{"formula": "Au(111) (clean surface)", "case": "ordered monolayer of the alkyne C12H5F17 (R-C≡CH → RCC* + ½ H2, R = 1H,1H,2H,2H-perfluorodecyl), 2.29 molecules per nm², 1 per cell", "xc": "BEEF-vdW on rev-vdW-DF2 geometries", "remark": "not checked against measurements; without the herringbone reconstruction", "reaction energy per molecule (from the uncoated surface and the gas, negative if favourable) [eV]": -0.08, "work function of the uncoated surface [eV]": 5.38}
{"formula": "clean (10-10) facet of GaN", "case": "ordered monolayer of the phosphonic acid C7H9O3P (R-PO(OH)2 → RPO3H* + H*, R = benzyl, H* on a surface anion), 2.43 molecules per nm², 2 per cell", "xc": "optB88-vdW on rev-vdW-DF2 geometries", "remark": "not checked against measurements; protons moved, so the layer isn't quite the equation's product", "reaction energy per molecule (from the uncoated surface and the gas, negative if favourable) [eV]": -6.03}
{"formula": "clean (10-10) facet of AlN", "case": "ordered monolayer of the carboxylic acid C8H8O2 (R-COOH → RCOO* + H*, R = benzyl, H* on a surface anion), 2.59 molecules per nm², 2 per cell", "xc": "r2SCAN+rVV10 on rev-vdW-DF2 geometries", "remark": "not checked against measurements", "reaction energy per molecule (from the uncoated surface and the gas, negative if favourable) [eV]": -5.34}
{"formula": "bare rutile TiO2(110)", "case": "ordered monolayer of the phosphonic acid C6H6F9O3P (R-PO(OH)2 → RPO3H* + H*, R = 1H,1H,2H,2H-perfluorohexyl, H* on a surface anion), 3.49 molecules per nm², 2 per cell", "xc": "BEEF-vdW on rev-vdW-DF2 geometries", "remark": "not checked against measurements; sensitive to the slab's thickness; protons moved, so the layer isn't quite the equation's product", "reaction energy per molecule (from the uncoated surface and the gas, negative if favourable) [eV]": -2.09}